LaAgPoS (No. 166) was studied in r²SCAN+rVV10, where its avg. Bader vol. (La) equals 22.4 Å³, its avg. Bader vol. (Ag) equals 23.9 Å³, its avg. Bader vol. (Po) equals 39.3 Å³ and its avg. Bader vol. (S) equals 30.3 Å³.